Computed values

SrNdSbS4 [Pnma] was studied in r²SCAN+rVV10, where its volume equals 24.5 Å³ per atom.

Mn2Co3Sb2 [R3m] was studied in DFT (r2SCAN), where its volume equals 14.5 Å³ per atom.

Ho4HgS2 [Cmcm] was studied in DFT (r2SCAN), where its volume equals 24.0 Å³ per atom.

ZrTaCN [P4/mmm] was studied in DFT (r2SCAN), where its volume equals 11.6 Å³ per atom.